According to r²SCAN+rVV10, a shorted capacitor of tetragonal (P42/nmc) Hf0.5Zr0.5O2 (100) between O-ended IrO2(100) electrodes (8 cation planes thick, ordered alloy, clamped to the polar phase's lattice, pseudocubic indices, fourfold axis in the plane along the polar phase's long axis, rutile IrO2 strained to fit the film, abrupt single-domain model, at the wider of its two interfaces) (remark: not checked against measurements; an electrode reconstructed; the film reconstructed here) has a number of contacts from film Zr to electrode Ir, normalized by interface area of 7.6 per nm², a closest Zr(film)···Ir(electrode) contact of 2.90 angstrom and an average length of interfacial contacts between Zr atoms of the film and Ir atoms of the electrode of 3.43 angstrom.